Computed values

With r2SCAN meta-GGA, we obtain for orthorhombic VMnIrRh (Pmmm) (biaxial ε_∥ = +3%, (001) plane) (remark: doubtful) an average in-plane stress (σ_xx + σ_yy)/2 (tensile > 0) of 7.604 GPa.
Calculations on tetragonal WFe2Ni (P4/mmm) (biaxial ε_∥ = -1.6%, (001) plane) with r2SCAN meta-GGA yield an average in-plane stress (σ_xx + σ_yy)/2 (tensile > 0) of -6.081 GPa.
Calculations on Fe5Si (P-62m) (+1% biaxial strain in the (0001) plane) with DFT (PBEsol) yield an average in-plane stress (σ_xx + σ_yy)/2 (tensile > 0) of 5.537 GPa.
Calculations on rhombohedral NbVRu3Si2 (R3m) (ε_biax = +3% in the (0001) plane, all other strains zero) with r2SCAN meta-GGA yield an average in-plane stress (σ_xx + σ_yy)/2 (tensile > 0) of 14.61 GPa.
With DFT (PBEsol), we obtain for tetragonal Hf5Os4Co (P4/mmm) (biaxial ε_∥ = +3%, (001) plane) an average in-plane stress (σ_xx + σ_yy)/2 (tensile > 0) of 12.66 GPa.
Calculations on Zn7Cu (Fmmm) (-3% biaxial strain in the (010) plane) with HSE06 hybrid DFT yield an average in-plane stress (σ_xx + σ_yy)/2 (tensile > 0) of -1.564 GPa.
With r2SCAN meta-GGA, we obtain for tetragonal Li2MgSiS4 (I-4) (ε_biax = +2% in the (001) plane, all other strains zero) an average in-plane stress (σ_xx + σ_yy)/2 (tensile > 0) of 1.737 GPa.
Calculations on inverse Heusler Fe2CoSi (biaxial ε_∥ = +2%, (001) plane) with r2SCAN meta-GGA yield an average in-plane stress (σ_xx + σ_yy)/2 (tensile > 0) of 4.994 GPa.
With r2SCAN meta-GGA, we obtain for Sb2InSn (P4/mmm) (-1% biaxial strain in the (001) plane) an average in-plane stress (σ_xx + σ_yy)/2 (tensile > 0) of -1.576 GPa.
Calculations on Mn2Rh3Sb (P-3m1) (+3% biaxial strain in the (0001) plane, other dimensions held) with DFT (PBEsol) yield an average in-plane stress (σ_xx + σ_yy)/2 (tensile > 0) of 11.47 GPa.
With r2SCAN meta-GGA, we obtain for cubic RhBiSe (P2_13) (ε_biax = +3% in the (111) plane, all other strains zero) an average in-plane stress (σ_xx + σ_yy)/2 (tensile > 0) of 6.515 GPa.
With DFT-LDA, we obtain for orthorhombic carbon disulfide (Cmce) (biaxial ε_∥ = +1.5%, (010) plane) (remark: doubtful: it relaxed to a cell whose proportions differ from the given one's by over 8%) an average in-plane stress (σ_xx + σ_yy)/2 (tensile > 0) of 0.179 GPa.
With optPBE-vdW, we obtain for monoclinic ordered Ba0.75Sr0.25CuO2 (Cm) (biaxial ε_∥ = +2%, (010) plane) an average in-plane stress (σ_xx + σ_yy)/2 (tensile > 0) of 2.996 GPa.
Calculations on In2Ga2SeTe3 (R3m) (-2.4% biaxial strain in the (0001) plane) with DFT (PBEsol) yield an average in-plane stress (σ_xx + σ_yy)/2 (tensile > 0) of -1.786 GPa.